First-principles data

a-InGaO (In:Ga = 2:1), Ga atom (bonded to 4 O at 1.81 to 1.88 Å) (the lower in coupling of 2 such), quenched structure 2, no defects; r²SCAN (remark: such values missed their lab check; a learned potential made the glass); C_Q (e²qQ/h) of ⁷¹Ga 13.9 MHz; ηQ 0.60
amorphous SiN:H containing 20 at.% hydrogen (modeled as Si44N62H26), reaction Si-H + NH3 → Si-NH2 + H2 of one molecule with one Si-H bond, single representative bond, r = 1.48 Å, attacked Si: r(Si-H) = 1.48 Å, r(Si-N) = 1.71/1.75/1.75 Å, leaving H: bound to 1 Si; r2SCAN+rVV10 (remark: this method missed its lab check on reaction energies; the glass is a bond-switching model); energy change on reaction (starting from the free gas and the empty glass, by-product lost to the gas phase, negative if energetically favoured) -0.43 eV
amorphous InGaZnO4 generated with a cooling rate of 3 K/ps, Ga atom (bonded to 4 O at 1.84 to 1.86 Å), quenched structure 1, no defects; r2SCAN with semicore states (remark: such values missed their lab check; a learned potential made the glass); C_Q (e²qQ/h) of ⁷¹Ga 19.6 MHz
SiC [F-43m], in tension along [110], other stresses relaxed; PBEsol; true stress at 1% tensile strain 4.46 GPa; true stress at 2.5% tensile strain 10.7 GPa; true stress at 5% tensile strain 19.9 GPa; true stress at 7.5% tensile strain 27.9 GPa; true stress at 10% tensile strain 34.5 GPa; true stress at 12.5% tensile strain 40.0 GPa
a-GaZnO (Ga:Zn = 2:1), metal with a share of the trapped electrons at an O vacancy (charge 0); HSE06 on r2SCAN geometries (remark: such values missed their lab check; a learned potential made the glass; some sites include a lasting rearrangement of the glass); mean abs(C_Q) of ⁷¹Ga for 11 sites with Ga as that atom 20.7 MHz; ⁷¹Ga nuclear quadrupole coupling constant C_Q (smallest absolute value, 11 sites with Ga in that position) 10.8 MHz; largest magnitude of the ⁷¹Ga quadrupole coupling constant C_Q over 11 sites where the metal is Ga 30.9 MHz; standard deviation (1σ) of the magnitude of the ⁷¹Ga quadrupolar coupling constant C_Q over 11 sites where that atom is Ga 5.8 MHz; size of the quadrupole coupling C_Q of ⁷¹Ga (mean over the 8 sites where it's bonded to 3 O) 22.7 MHz; size of the quadrupole coupling C_Q of ⁷¹Ga (mean over the 3 sites where it's bonded to 4 O) 15.3 MHz
alpha-quartz GeO2 [P3121], Si on Ge's site, charge 0, atom: O with 1 Si at 1.63 Å and 1 Ge at 1.74 Å, 1.6 Å from the defect; PBEsol ΔSCF on r2SCAN geometries (remark: such values missed their lab check); O 1s core-level shift relative to the perfect crystal 0.12 eV
a-InGaZnO (In:Ga:Zn = 2:1:3), In atom (bonded to 4 O; to 5 O without the defect; 2.53 Å from the defect) at an O vacancy holding two H (charge +2; as one H on metal and a hydroxyl; the missing O was bonded to 1 In and 3 Zn; nearest metals Zn at 1.7 Å, Zn at 2.2 Å, Zn at 2.2 Å, In at 2.5 Å and Zn at 3.0 Å); r²SCAN (remark: not checked against measurements; a learned potential made the glass; without the cell's charged background, about 0.2 eV higher per unit of positive charge; with the core hole its sign may differ); initial-state In 1s core-level shift (CLS) from the mean In binding energy in the defect-free film 0.31 eV; defect-induced initial-state shift in the In 1s binding energy of the same atom 0.41 eV
amorphous HfO2 with 6.7 OH per nm², reaction [C5H9O2]* + Hf(NMe2)4 → NMe2* + [C5H9O2]Hf(NMe2)3* (Hf(NMe2)4 = tetrakis(dimethylamido)hafnium) at a full inhibitor layer of pivalic acid (bound by tBuCOOH + OH* → C5H9O2* + H2O; 3.3 per nm²), less one molecule per cell,, 1.19 nm² cell; rev-vdW-DF2//r2SCAN+rVV10 (remark: not checked against measurements; from a constrained structure, not a true saddle; one patch of a glass that a learned potential made); ΔETS (vs. separated reactants) 0.00 eV; activation barrier from the adsorbed state 0.83 eV
interstitial Al in fluorinated silica glass (SiOF) containing 7% F, charge state q = 0, arithmetic mean over cells; r²SCAN (remark: the glass is a bond-switching model; charge or spin leaves the guest in some cells); Q_Bader(Al) at the saddle point of the migration path 1.09 e; total spin magnetic moment at the top of the migration barrier 1 μ_B; minimum Al–neighbour separation at the saddle point of the migration path 1.89 Å; transition-state strain energy of the glass matrix for migration 4.97 eV
the reaction AlBrCl3* → AlCl3* + Br* on Al-terminated γ-TiAl(110); rev-vdW-DF2 (remark: this method missed its lab check); reaction barrier measured from the adsorbed reactant 0.86 eV
alpha-Al2O3 [R-3c], C on O's site next to La on Al's site, charge 0, C1 symmetry, local vibrational mode: the 2nd highest of 2, mainly a stretch of Al-C; RPBE at r2SCAN's lattice (remark: its lab check passed, but had no case like this; may lie within the host's longitudinal optical band); harmonic wavenumber 880 cm^-1
hydrogenated amorphous silicon carbonitride (SiCN:H) with 39% H (modelled as Si36N22C28H54), one N2 molecule, at one cell's lowest site, centred 2.75 Å from the nearest atom of the undisturbed glass, closest contact N to H 2.67 Å, at rest; r2SCAN+rVV10 (remark: the glass is a bond-switching model); highest harmonic frequency of the guest (host atoms fixed) 2490 cm^-1; rigid-host harmonic frequency ω of guest mode 2 (in descending order of frequency) 90 cm^-1; 3rd highest harmonic normal-mode frequency of the gas species with the glass network fixed 70 cm^-1